{"formula": "crystalline GaAs (F-43m) containing 6.25 Hf_Ga impurities per hundred Ga sites (1.4×10²¹ cm⁻³)", "case": "periodic array of neutral dopants, at the undoped r2SCAN lattice, no spin-orbit coupling", "xc": "HSE06 on r2SCAN geometries", "remark": "not checked against measurements", "mean energy of the third-lowest minority-spin Hf d level in the conduction band (above the valence band edge) [eV]": 4.54, "bottom of the third-lowest minority-spin Hf d level in the conduction band (above the valence band edge) [eV]": 4.52, "top of the third-lowest minority-spin Hf d level in the conduction band (above the valence band edge) [eV]": 4.55, "filling of the third-lowest minority-spin Hf d level in the conduction band [%]": 0.0, "share on Hf of the third-lowest minority-spin Hf d level in the conduction band [%]": 42}